First-principles data

NbMo3C2N2 in R-3m by PET-MAD-S 1.6 (machine-learned potential) => formation energy -0.23 eV/atom
V5MgO12 in C2 by HSE (remark: doubtful: it includes the strain energy of another functional's geometry) => formation energy -2.52 eV/atom
ordered Sc0.5Ga0.25Al0.25N in P4mm by RPA@r2SCAN => formation energy -1.38 eV/atom
TiMo2Ni in R-3m by vdW-DF-cx (remark: doubtful: it includes the strain energy of another functional's geometry) => formation energy 0.22 eV/atom
Al2Cd4Y3 in C2/m by r²SCAN => formation energy -0.43 eV/atom
SnNi3Pt4 in I4/mmm, FM spin arrangement by r²SCAN (remark: doubtful) => formation energy -0.22 eV/atom
NiCoAg5Fe3 in Pm by r²SCAN (remark: doubtful: it includes the strain energy of another functional's geometry) => formation energy 0.39 eV/atom
LiUFe4Sb4 in Cmmm by optB88-vdW (remark: doubtful: it includes the strain energy of another functional's geometry) => formation energy 0.03 eV/atom
PdPt5Te12 in C2/m by r2SCAN-L (remark: doubtful: it includes the strain energy of another functional's geometry) => formation energy -0.36 eV/atom
Pb2Cu2LaCa in P-3m1 by DFT-LDA (remark: doubtful: it includes the strain energy of another functional's geometry) => formation energy -0.38 eV/atom
ZnMgSiO4 in Cm by r²SCAN => formation energy -2.44 eV/atom
W3VSe7Te in P3m1 by SCAN (remark: doubtful: it includes the strain energy of another functional's geometry) => formation energy -0.52 eV/atom
WZnSe4 in Cc by PET-OMAD-S (machine-learned potential) => formation energy -0.21 eV/atom
Na2CsAs in R-3m by PET-OMat-S (machine-learned potential) => formation energy -0.35 eV/atom
IrCoTa2Si2 in P-4m2 by GGA-PBEsol => formation energy -0.69 eV/atom
Co2Rh2Ru3 in C2/m by GGA-PBEsol => formation energy 0.11 eV/atom
TaGeAs in P4/nmm by r²SCAN => formation energy -0.39 eV/atom
Ta2SnO6 in C2/m by WC (remark: doubtful: it includes the strain energy of another functional's geometry) => formation energy -2.55 eV/atom
HfCrAl6 in P4/mmm by r²SCAN (remark: doubtful) => formation energy -0.30 eV/atom
GaMnIrFe in F-43m by r²SCAN => formation energy -0.31 eV/atom
Rh5Os4 in I4/mmm by r2SCAN+rVV10 => formation energy 0.03 eV/atom
Ba2CdSeO6 in Fm-3m by HSE => formation energy -1.77 eV/atom
ordered MoS0.5Te1.5 in P-6m2, P3m1 ordering, 12% unlike pairs by MS1 (remark: doubtful: it includes the strain energy of another functional's geometry) => formation energy -0.36 eV/atom
NiPtTi2Si2 in R3m by LAK => formation energy -0.82 eV/atom